Computed values

1. InGaZnO4 [P2/m], Re on Ga's site, Ga and Zn ordered in rows, charge +3, spin 1/2, about Cs symmetry, nucleus: In with 6 O at 2.14 to 2.38 Å, 3.74 Å from the atom with the most spin: PBEsol on HSE06 geometries (remark: the isotropic part lacks core polarization) isotropic hyperfine coupling constant a<sub>iso</sub> for ¹¹⁵In 41.5 MHz, anisotropic ¹¹⁵In hyperfine interaction constant b (A∥ = a + 2b) 4.95 MHz
2. 3C-silicon carbide, Bi<sub>Si</sub>, q = +1, without phonon-carrier scattering: PBEsol (partly with r2SCAN force constants) + T-matrix and Boltzmann transport (remark: the same calculation in r2SCAN missed its lab check on dopants that give free carriers; the defect's scattering is probably a little low; from a small supercell, whose images affect the defect strongly) lattice contribution to the thermal conductivity at room temperature with 1 × 10¹⁷ defects per cm³ 477 W m⁻¹ K⁻¹, phonon thermal conductivity at room temperature and a defect density of 1 × 10¹⁸ cm⁻³ 445 W m⁻¹ K⁻¹, phonon thermal conductivity at room temperature and a defect density of 1 × 10¹⁹ cm⁻³ 343 W m⁻¹ K⁻¹, lattice thermal conductivity at room temperature for a defect concentration of 1 × 10²⁰ cm⁻³ 160 W m⁻¹ K⁻¹
3. gaseous Al(C7H11N2)(Me)2 (C7H11N2 has SMILES CN(C)Cc1ccc[n-]1), from the crystal with space group P21/c, 4 formula units per primitive cell: rev-vdW-DF2 total dipole moment 4.61 D, average Al-N bond distance 1.984 Å, average Al-C bond distance 1.971 Å
4. gaseous AlBr3(OMe2), name: tribromo(dimethyl ether)aluminium: ωB97M-V//ωB97X-D3(BJ) (remark: not checked against measurements) vertical IE 10.02 eV, adiabatic ionization energy (AIE) 9.34 eV, adiabatic EA (anion relaxes to weakly associated fragments) 0.28 eV, VDE of the anion (dissociated into weakly bound fragments) 2.73 eV